{"compound": "MgZn3O4", "space_group": "P3m1", "method": "PET-OMat-S+D3(BJ) (machine-learned potential)", "V/N [Å³/atom]": 12.1}
{"compound": "Ta2Se5", "space_group": "Pmmn", "system": "sheet, 1 layer", "method": "PBE+D3(BJ)", "harmonic mean of the directional hole effective masses [m0]": 0.398}
{"compound": "Ti4Si3Ge", "space_group": "P2/m", "system": "point defect Ta_Ti (site 1 of 2), x_Ta = 12.5%", "method": "PBEsol", "electronic density of states near the Fermi level (within about 0.4 eV) [states/eV per atom]": 0.580}
{"compound": "Hf2SSeTe2", "space_group": "Pm", "system": "freestanding sheet, layer count 2", "method": "rev-vdW-DF2", "electronic density of states near the Fermi level (within about 0.2 eV) [states/eV per atom]": 0.178}
{"compound": "Mg3Sn2PbS3Se3", "space_group": "Cm", "method": "PBE", "harmonic mean of the directional hole effective masses [m0]": 0.281, "ΔH_mix relative to MgPbSSe (R3m) and MgSnSSe (R3m) [meV/atom]": 0.413}
{"compound": "vacancy-ordered double perovskite cesium zirconium iodide", "system": "(111) face, 6.7 Å thin film", "method": "SCAN", "computed Eg [eV]": 2.32}
{"compound": "TiNiSi", "space_group": "P-62m", "method": "PBEsol", "enthalpy of formation [eV per atom]": -0.76}
{"compound": "LaFe2Si2", "space_group": "I4/mmm", "system": "(101) face, 15.0 Å thin film", "method": "PBE", "remark": "doubtful", "electronic density of states near the Fermi level (within about 0.2 eV) [states/eV per atom]": 0.944}
{"compound": "NbSTe", "space_group": "P-6m2", "system": "Bi substituting for S, 1 in 8", "method": "PBE+D3(BJ)", "electronic density of states near the Fermi level (within about 0.4 eV) [states/eV per atom]": 0.794}
{"compound": "HfTaC2", "space_group": "P4/mmm", "system": "(110) surface, 6.8 Å film", "method": "LDA", "surface energy [J/m^2]": 2.03}
{"compound": "KO3Cl phase II", "space_group": "R3m", "system": "(11-20) face, 11.4 Å thin film", "method": "r2SCAN", "remark": "doubtful", "electron affinity (EA) [eV]": 0.92}
{"compound": "KScHfSnO6", "space_group": "Pm", "method": "rSCAN", "remark": "doubtful: it includes the strain energy of another functional's geometry", "enthalpy of formation [eV per atom]": -2.77}
{"compound": "InAlS3", "space_group": "Cm", "system": "freestanding sheet, layer count 3", "method": "HSE06@PBE", "remark": "doubtful", "ionisation energy [eV]": 7.09}
{"compound": "MgZnO2", "space_group": "Pm", "system": "point defect Ga_Zn (site 1 of 3), 1/6 substitution", "method": "PBE", "ΔE_sub [eV]": 1.01}
{"compound": "SnSi3", "space_group": "P-3m1", "system": "point defect Ge_Si (next to 4 Si), 1/24 substitution", "method": "PBEsol", "length of lattice vector a [Å]": 4.022, "lattice parameter c [Å]": 13.33, "mean dopant–neighbour distance over the 4 closest atoms [Å]": 2.451, "change in average atomic volume [%]": 0.430}
{"compound": "IrRuSe4", "space_group": "P2_1/c", "method": "PBEsol", "remark": "doubtful", "electronic density of states near the Fermi level (within about 0.4 eV) [states/eV per atom]": 0.476}